First-principles data

[rev-vdW-DF2] SiN on the Al-terminated (110) surface of Al₃Ta (remark: this method missed its lab check): ΔE_form with NH₃, SiH₄ and H₂ gases as the energy reference = -0.53 eV
[optB88-vdW//rev-vdW-DF2] CCHCCHCHCC/Ru(0001) (remark: the same calculation in rev-vdW-DF2 missed its lab check): ΔE_form (ref. CH₄(g) and H₂(g)) = 7.32 eV
[rev-vdW-DF2] Nb(CH₂)(CH₃)₂Cl₂ on the Si-terminated (10-12) surface of NbSi₂ (remark: this method missed its lab check; a bond is so stretched that an adsorbate may be little more than its pieces; some starts fell apart, so it may be short-lived): formation energy referenced to solid Nb and gas-phase CH₄, HCl and H₂ = -0.79 eV
[rev-vdW-DF2] CH3NC adsorbed on Al-terminated RuAl(100) (remark: this method missed its lab check): ΔE_form with CH₄, NH₃ and H₂ gases as the energy reference = 2.71 eV
[DD-PBE0] interstitial O in a non-crystalline In-Ga-Zn mixed oxide (In:Ga:Zn = 1:2:1 by moles of metal), at a site where it rests at charge 0 as a peroxide ion, with O bonded to Zn at 2.03 Å, In at 2.17 Å, and O bonded to In at 2.18 Å, In at 2.25 Å, In at 2.52 Å, Fermi level at the conduction band minimum, against ½O2 (remark: a learned potential made the glass; not checked against measurements, and a related check on crystals missed; a single hole may be bound too weakly; one site in one model): E_f (q = -1) = -0.98 eV
[optB88-vdW//rev-vdW-DF2] Hf(CH3)2Cp adsorbed on Si-terminated HfSi(210) (axes b < c < a) (remark: the same calculation in rev-vdW-DF2 missed its lab check): formation energy w.r.t. Hf(s) + CH₄(g) + H₂(g) = 3.95 eV
[optB88-vdW//rev-vdW-DF2] CNH₂ adsorption on Ru/Si-terminated CsCl-type RuSi(110) (remark: the same calculation in rev-vdW-DF2 missed its lab check): ΔE_form with CH₄, NH₃ and H₂ gases as the energy reference = 1.54 eV
[optB88-vdW//rev-vdW-DF2] AlH adsorbed on Al-terminated Al3Ti(110) (remark: the same calculation in rev-vdW-DF2 missed its lab check): formation energy using bulk aluminum and the gas-phase H₂ molecule as references = -0.21 eV
[rev-vdW-DF2] adsorbed CH₃CCHC(CH₃)O on Al/Rh-terminated RhAl(110) (remark: this method missed its lab check): ΔE_form with CH₄, H₂O and H₂ gases as the energy reference = 4.46 eV
[RPBE//rev-vdW-DF2] NCCN adsorbed on Mo(321) (remark: the same calculation in rev-vdW-DF2 missed its lab check): ΔE_form with NH₃, CH₄ and H₂ gases as the energy reference = 3.60 eV
[HISS] an O vacancy near the interface of SiO2 on Si3N4, 0.2 Å into the amorphous Si3N4 from interface 1, at a site bonded to 2 Si, Fermi level at the VBM of amorphous Si3N4, against O2 molecules (remark: one site in one model; not checked against measurements): E_f (q = 0) = 5.50 eV
[RPBE//rev-vdW-DF2] cyclo[CH₂CHCHCHCH₂CHCHCH] ring adsorbed on Si-terminated PtSi(011) (b < a < c setting) (remark: the same calculation in rev-vdW-DF2 missed its lab check): ΔE_form (ref. CH₄(g) and H₂(g)) = 9.33 eV
[HSE06 (relaxed in HSE06)] single F-for-O substitution in a low-density model of amorphous InGaZnO₄ at 5.24 g/cm³, at an O site originally bonded to Ga at 1.82 Å, In at 2.15 Å, In at 2.19 Å, Fermi level at the conduction band minimum, against ½F2 and ½O2 (remark: a learned potential made the glass; not checked against measurements; one site in one model; includes a lasting rearrangement of the glass): E_f (q = -1) = 0.32 eV
[rev-vdW-DF2] CH₂N on N-terminated ε-TaN(10-11) (remark: this method missed its lab check): ΔE_form with CH₄, NH₃ and H₂ gases as the energy reference = -0.33 eV
[DD-PBE0] chlorine substituting for oxygen in amorphous indium gallium zinc oxide (In:Ga:Zn = 5:1:6), at an O site originally bonded to Ga at 1.82 Å, In at 2.13 Å, In at 2.19 Å, Fermi level at the conduction band minimum, against ½Cl2 and ½O2 (remark: a learned potential made the glass; not checked against measurements; one site in one model): E_f (q = +1) = 1.71 eV, E_f (q = -1) = 4.11 eV
[HSE06 (relaxed in HSE06)] interstitial H in a non-crystalline In-Ga-Zn mixed oxide (In:Ga:Zn = 1:3:2 by moles of metal), mean over sites, Fermi level at the conduction band minimum, against ½H2 (remark: a learned potential made the glass; not checked against measurements; some of its traps are shallow in r2SCAN, and may ionise in a larger cell): E_f (q = -1) = 0.46 eV